Calculated properties

formula, space group, method, lowest optical phonon at the zone centre (negative if imaginary) [cm⁻¹]
tetragonal AlTlPo2, "I4/mcm, No. 140", PET-MAD-S 1.6 (machine-learned potential), 19.02
tetragonal AlZn3Ca, "I4mm, No. 107", GGA-PBEsol, 68.32